Computed values

reaction Ir(Me-amd)(CO)2* → Ir(CO)2* + Me-amd* on Ir(111) precovered with 5.0 C2H5 per nm², 1.61 nm² cell, Me-amd: N,N'-dimethylacetamidinate | harmonic transition-state theory on RPBE//rev-vdW-DF2 (remark: the barrier may be far too high, as the path may not begin at the reactant's lowest pose; the saddle has no imaginary mode on a rigid slab; the saddle is mainly another motion than the bond's breaking; may be too fast, as any rise to the separated fragments isn't counted; the reactant is unbound in this method, so this means little) | log10 k$_{fwd}$ (s⁻¹) at 200 °C -13.1 | log10 k$_{fwd}$ (s⁻¹) at 300 °C -8.9 | log10 k$_{fwd}$ (s⁻¹) at 400 °C -5.9
transfer of a 1,3-cyclohexadiene ligand from adsorbed Ru(C$_{6}$H$_{6}$)(chd) to the Ru(10$\bar{1}$5) surface to leave adsorbed Ru(C$_{6}$H$_{6}$), chd: 1,3-cyclohexadiene | harmonic transition-state theory on RPBE//rev-vdW-DF2 (remark: an adsorbate's ring lies on the surface, and has nearly left its metal; the barrier may be too low, as DFT didn't follow the whole path; DFT didn't follow the whole path) | log10 k$_{fwd}$ (s⁻¹) at 200 °C 9.3 | log10 k$_{fwd}$ (s⁻¹) at 300 °C 10.0 | log10 k$_{fwd}$ (s⁻¹) at 400 °C 10.4
the reaction HfNI* → HfI* + N* on Hf/N-terminated HfN(100) | harmonic transition-state theory on rev-vdW-DF2 (remark: this method missed its lab check on barriers) | log10 k$_{fwd}$ (s⁻¹) at 200 °C -25.3 | log10 k$_{fwd}$ (s⁻¹) at 300 °C -18.8 | log10 k$_{fwd}$ (s⁻¹) at 400 °C -14.2 | log10 of the reverse rate coefficient in s⁻¹ per surface site at 300 °C, for unit coverages of the reacting species 6.6
CHNH* → CH* + NH* on Al-terminated NiAl(100) | harmonic transition-state theory on r2SCAN+rVV10//rev-vdW-DF2 (remark: the same calculation in rev-vdW-DF2 missed its lab check on barriers) | log10 k$_{fwd}$ (s⁻¹) at 200 °C 1.8 | log10 k$_{fwd}$ (s⁻¹) at 300 °C 3.9 | log10 k$_{fwd}$ (s⁻¹) at 400 °C 5.4 | log10 of the reverse rate coefficient in s⁻¹ per surface site at 300 °C, for unit coverages of the reacting species 1.9
SiH$_{3}$N(CH$_{3}$)$_{2}$(ads) → SiH$_{2}$N(CH$_{3}$)$_{2}$(ads) + H(ads) on Si-terminated IrSi(011), axes b < a < c, at an Cl precoverage of 7.6 nm⁻², surface cell area 1.57 nm² | harmonic transition-state theory on RPBE//rev-vdW-DF2 (remark: it may split as it lands; the layer rearranges into a higher form than its reference, and a lower one may exist; may be too fast, as any rise to the separated fragments isn't counted; the reactant is unbound in this method, so this means little) | log10 k$_{fwd}$ (s⁻¹) at 200 °C -12.5 | log10 k$_{fwd}$ (s⁻¹) at 300 °C -8.7 | log10 k$_{fwd}$ (s⁻¹) at 400 °C -6.0
the reaction Mo(C6H6)(CO)3* → Mo(cyclo[CCHCHCHCHCH])(CO)3* + H* on Mo(110) precovered with 11.4 H per nm², 1.75 nm² cell | harmonic transition-state theory on optB88-vdW//rev-vdW-DF2 (remark: the same calculation in rev-vdW-DF2 missed its lab check on clean surfaces' barriers; the barrier may be too high, as the path starts above the reactants' lowest state; may be too fast, as any rise to the separated fragments isn't counted) | log10 k$_{fwd}$ (s⁻¹) at 200 °C -9.4 | log10 k$_{fwd}$ (s⁻¹) at 300 °C -5.2 | log10 k$_{fwd}$ (s⁻¹) at 400 °C -2.3 | log10 of the reactive uptake coefficient at 300 °C, excluding site blocking by the layer 0.0
formation of acac* and Si(CH$_{3}$)$_{2}$* from Si(CH$_{3}$)$_{2}$(OC(CH$_{3}$)(CHC(CH$_{3}$)(O)))* on the (111) surface of platinum, acac: acetylacetonate | harmonic transition-state theory on rev-vdW-DF2 (remark: this method missed its lab check on barriers) | log10 k$_{fwd}$ (s⁻¹) at 200 °C 7.0 | log10 k$_{fwd}$ (s⁻¹) at 300 °C 8.3 | log10 k$_{fwd}$ (s⁻¹) at 400 °C 9.2 | log10 of the reverse rate coefficient in s⁻¹ per surface site at 300 °C, for unit coverages of the reacting species 11.7
H-elimination step cyclo[CH$_{2}$CH$_{2}$CH$_{2}$CH$_{2}$CH$_{2}$]* → cyclo[CH$_{2}$CH$_{2}$CH$_{2}$CH$_{2}$CH]* + H* on a CoSi$_{2}$(110) slab with Co/Si termination | harmonic transition-state theory on r2SCAN+rVV10//rev-vdW-DF2 (remark: the same calculation in rev-vdW-DF2 missed its lab check on barriers) | log10 k$_{fwd}$ (s⁻¹) at 200 °C 2.2 | log10 k$_{fwd}$ (s⁻¹) at 300 °C 3.9 | log10 k$_{fwd}$ (s⁻¹) at 400 °C 5.2 | log10 of the reverse rate coefficient in s⁻¹ per surface site at 300 °C, for unit coverages of the reacting species 4.3 | log10 γ at 300 °C, γ = reaction probability per gas-surface collision -6.9
reaction Rh(EtCp)(cod)* + O* → Rh(cyclo[CH2CH2CHCHCH2CHCHCH])(EtCp)* + OH* on Rh(211) precovered with 7.9 O per nm², 1.78 nm² cell, cod: 1,5-cyclooctadiene | harmonic transition-state theory on RPBE//rev-vdW-DF2 (remark: the layer rearranges into a higher form than its reference, and a lower one may exist; may be too fast, as any rise to the separated fragments isn't counted) | log10 of the forward rate constant in site⁻¹ s⁻¹ at 200 °C and unit coverages -13.8 | log10 of the forward rate constant in site⁻¹ s⁻¹ at 300 °C and unit coverages -9.3 | log10 of the forward rate constant in site⁻¹ s⁻¹ at 400 °C and unit coverages -6.1
HCHO* dissociating to HCO* + H* on Al/Cu-terminated η2-CuAl(001) (b < c < a) | harmonic transition-state theory on optB88-vdW//rev-vdW-DF2 (remark: the same calculation in rev-vdW-DF2 missed its lab check on barriers) | log10 k$_{fwd}$ (s⁻¹) at 200 °C 5.3 | log10 k$_{fwd}$ (s⁻¹) at 300 °C 6.7 | log10 k$_{fwd}$ (s⁻¹) at 400 °C 7.6 | log10 of the reverse rate coefficient in s⁻¹ per surface site at 300 °C, for unit coverages of the reacting species 11.1 | log10 γ at 300 °C, γ = reaction probability per gas-surface collision 0.0
H-elimination step cyclo[CH$_{2}$CH$_{2}$CH$_{2}$CH$_{2}$CHCH]* → cyclo[CH$_{2}$CH$_{2}$CH$_{2}$CHCHCH]* + H* on a Ti$_{5}$Si$_{3}$(0001) slab with Si/Ti termination | harmonic transition-state theory on r2SCAN+rVV10//rev-vdW-DF2 (remark: the same calculation in rev-vdW-DF2 missed its lab check on barriers; run without spin, with rev-vdW-DF2's change with spin added; the program warned about an electronic state) | log10 k$_{fwd}$ (s⁻¹) at 200 °C 7.8 | log10 k$_{fwd}$ (s⁻¹) at 300 °C 8.8 | log10 k$_{fwd}$ (s⁻¹) at 400 °C 9.5 | log10 of the reverse rate coefficient in s⁻¹ per surface site at 300 °C, for unit coverages of the reacting species -1.1 | log10 γ at 300 °C, γ = reaction probability per gas-surface collision 0.0
Si(CH$_{3}$)$_{3}$(N(C(CH$_{3}$)(NCH$_{3}$))(CH$_{3}$))* → Si(CH$_{3}$)$_{2}$(N(C(CH$_{3}$)(NCH$_{3}$))(CH$_{3}$))* + CH$_{3}$* over Co(0001) | harmonic transition-state theory on rev-vdW-DF2 (remark: this method missed its lab check on barriers) | log10 k$_{fwd}$ (s⁻¹) at 200 °C 3.9 | log10 k$_{fwd}$ (s⁻¹) at 300 °C 5.3 | log10 k$_{fwd}$ (s⁻¹) at 400 °C 6.2 | log10 of the reverse rate coefficient in s⁻¹ per surface site at 300 °C, for unit coverages of the reacting species -2.2 | log10 γ at 300 °C, γ = reaction probability per gas-surface collision -4.0
Ni(CH$_{2}$CHCH$_{2}$)* dissociation to Ni* + CH$_{2}$CHCH$_{2}$* on the Si-terminated (111) surface of NiSi$_{2}$ with a precoverage of 7.8 Si per nm², surface cell area 1.15 nm² | harmonic transition-state theory on optB88-vdW//rev-vdW-DF2 (remark: the same calculation in rev-vdW-DF2 missed its lab check on clean surfaces' barriers; the surface itself rearranges; the saddle has no imaginary mode on a rigid slab; DFT didn't follow the whole path) | log10 k$_{fwd}$ (s⁻¹) at 200 °C 2.0 | log10 k$_{fwd}$ (s⁻¹) at 300 °C 4.1 | log10 k$_{fwd}$ (s⁻¹) at 400 °C 5.6 | log10 of the reverse rate coefficient in s⁻¹ per surface site at 300 °C, for unit coverages of the reacting species 2.2
step in which adsorbed AlH3F and adsorbed RuF4 react to give adsorbed RuHF4 and adsorbed AlH2F on Al/Ru-terminated RuAl(110) | harmonic transition-state theory on optB88-vdW//rev-vdW-DF2 (remark: the same calculation in rev-vdW-DF2 missed its lab check on barriers; the path may rise further; only an estimate, as no saddle converged; further bonds break past the saddle) | log10 of the forward rate constant in site⁻¹ s⁻¹ at 200 °C and unit coverages 8.2 | log10 of the forward rate constant in site⁻¹ s⁻¹ at 300 °C and unit coverages 9.1 | log10 of the forward rate constant in site⁻¹ s⁻¹ at 400 °C and unit coverages 9.7 | log10 of the reverse rate coefficient in s⁻¹ per surface site at 300 °C, for unit coverages of the reacting species 8.6
reaction SiCH3* → CH3* + Si* on Co/Si-terminated CoSi(100) precovered with 6.8 N per nm², surface cell area 1.17 nm² | harmonic transition-state theory on rev-vdW-DF2 (remark: this method missed its lab check on clean surfaces' barriers; the surface itself rearranges; the layer rearranges into a lower form than its reference; the layer has a lower arrangement that the search missed; counts from the reactant's rearranged layer; may include a further rebuilding of the surface) | log10 k$_{fwd}$ (s⁻¹) at 200 °C 1.3 | log10 k$_{fwd}$ (s⁻¹) at 300 °C 3.2 | log10 k$_{fwd}$ (s⁻¹) at 400 °C 4.6
reaction MoH2(cyclo[CCHCHCHCH])(Cp)* → MoH2(Cp)* + cyclo[CCHCHCHCH]* on Si-terminated hexagonal MoSi2(10-11) | harmonic transition-state theory on RPBE//rev-vdW-DF2 | log10 k$_{fwd}$ (s⁻¹) at 200 °C 11.0 | log10 k$_{fwd}$ (s⁻¹) at 300 °C 11.3 | log10 k$_{fwd}$ (s⁻¹) at 400 °C 11.6 | log10 of the reverse rate coefficient in s⁻¹ per surface site at 300 °C, for unit coverages of the reacting species 4.9
the reaction Al(CH3)2* → Al(CH3)* + CH3* on Al/Co-terminated CoAl(110) precovered with 14.3 Al per nm², 0.91 nm² cell | harmonic transition-state theory on r2SCAN+rVV10//rev-vdW-DF2 (remark: the same calculation in rev-vdW-DF2 missed its lab check on clean surfaces' barriers; an adsorbed state may be short-lived; no saddle, as the path falls straight to the products; the slab's lower magnetic state isn't used) | log10 k$_{fwd}$ (s⁻¹) at 200 °C 13.0 | log10 k$_{fwd}$ (s⁻¹) at 300 °C 12.9 | log10 k$_{fwd}$ (s⁻¹) at 400 °C 12.8
reaction Cu(dmap)2* → Cu(CH3N(CH3)CH2C(CH3)O)(dmap)* + H* on Al-terminated θ-CuAl2(001), dmap: 1-dimethylamino-2-propoxide | harmonic transition-state theory on optB88-vdW//rev-vdW-DF2 (remark: the same calculation in rev-vdW-DF2 missed its lab check on barriers; a bond is so stretched that an adsorbate may be little more than its pieces; the barrier may be too low, as DFT didn't follow the whole path; the barrier may be far too high, as the path may not begin at the reactant's lowest pose) | log10 k$_{fwd}$ (s⁻¹) at 200 °C 0.9 | log10 k$_{fwd}$ (s⁻¹) at 300 °C 3.2 | log10 k$_{fwd}$ (s⁻¹) at 400 °C 4.9
splitting of CH$_{2}$C(CH$_{2}$)NCHCH* into CH$_{2}$C(CH$_{2}$)N* and C$_{2}$H$_{2}$* on the (010) face of NiSi terminated by nickel and silicon (b the shortest axis, c the longest) | harmonic transition-state theory on r2SCAN+rVV10//rev-vdW-DF2 (remark: the same calculation in rev-vdW-DF2 missed its lab check on barriers) | log10 k$_{fwd}$ (s⁻¹) at 200 °C 4.5 | log10 k$_{fwd}$ (s⁻¹) at 300 °C 5.9 | log10 k$_{fwd}$ (s⁻¹) at 400 °C 6.9 | log10 of the reverse rate coefficient in s⁻¹ per surface site at 300 °C, for unit coverages of the reacting species 3.5
SiH$_{2}$I$_{2}$* → SiH$_{2}$I* + I* step on Si-terminated t-WSi$_{2}$(112) at a CO precoverage of 9.6 nm⁻², surface cell area 1.24 nm² | harmonic transition-state theory on rev-vdW-DF2 (remark: this method missed its lab check on clean surfaces' barriers; the surface itself rearranges; the layer rearranges into a lower form than its reference; an adsorbed state may be short-lived; the layer has a lower arrangement that the search missed; the barrier may be too high, as the path starts above the reactants' lowest state; counts from the reactant's rearranged layer; the top may be too high, as its layer is in a higher form than the reactant's; the search may have missed a lower arrangement of the layer; may include a further rebuilding of the surface; the layer is metastable; only an estimate, as no saddle converged) | log10 k$_{fwd}$ (s⁻¹) at 200 °C -6.4 | log10 k$_{fwd}$ (s⁻¹) at 300 °C -2.9 | log10 k$_{fwd}$ (s⁻¹) at 400 °C -0.4 | log10 of the reverse rate coefficient in s⁻¹ per surface site at 300 °C, for unit coverages of the reacting species -16.4
scission of a ring bond in cyclo[CCHCHCHCHCH]*, yielding CHCHCHCHCCH*, on Cu(111) | harmonic transition-state theory on r2SCAN+rVV10//rev-vdW-DF2 (remark: the same calculation in rev-vdW-DF2 missed its lab check on barriers) | log10 k$_{fwd}$ (s⁻¹) at 200 °C -10.7 | log10 k$_{fwd}$ (s⁻¹) at 300 °C -6.6 | log10 k$_{fwd}$ (s⁻¹) at 400 °C -3.7 | log10 of the reverse rate coefficient in s⁻¹ at 300 °C 4.1
reaction Al(N(CH3)2)(Cp)* → Al(Cp)* + N(CH3)2* on Al-terminated D023-ZrAl3(110) | harmonic transition-state theory on optB88-vdW//rev-vdW-DF2 (remark: the same calculation in rev-vdW-DF2 missed its lab check on barriers) | log10 k$_{fwd}$ (s⁻¹) at 200 °C 5.3 | log10 k$_{fwd}$ (s⁻¹) at 300 °C 6.8 | log10 k$_{fwd}$ (s⁻¹) at 400 °C 7.8 | log10 of the reverse rate coefficient in s⁻¹ per surface site at 300 °C, for unit coverages of the reacting species 5.8